First-principles data

crystal & symmetry & functional & static dielectric constant κ \\
\hline
AgBTe$_2$ & I$\bar{4}$2d & HSE06+D3 & 10.1 \\
BeSiP2 & Pna21 & r2SCAN & 9.8 \\
K$_5$MnZrNbO$_5$F$_6$ & P4 & PBEsol+U & 36.5 \\
CuAlSi$_2$P$_4$ & I$\bar{4}$2m & HSE06+D3 & 10.9 \\